Simulation summary

Compound; System; Method; Remark; Sample-to-sample standard deviation of E_form at the most favourable site, charge state +2 [eV]; Sample-to-sample standard deviation of E_form at the most favourable site, charge state 0 [eV]
oxygen vacancy in amorphous mixed Ga–Zn oxide, metal ratio Ga:Zn = 1:5; EF = E_CBM, μ = ½E(O₂); DFT (r2SCAN); "a learned potential made the glass; not checked against measurements"; 0.23; 0.17
O vacancy in a-InGaZnO₄ (quench rate 3 K/ps); EF = E_CBM, μ = ½E(O₂); DFT (r2SCAN); "a learned potential made the glass; not checked against measurements"; 0.26; 0.14